DFT results

Formula	Space group	Functional	Calculated E<sub>gap</sub> [eV]	measured
AsS	C2/m	rVV10	0.00	AsS (realgar, P21/c): band gap 2.5 eV
In<sub>2</sub>Al<sub>2</sub>AsBi<sub>3</sub>	No. 156	rev-vdW-DF2	0.00	-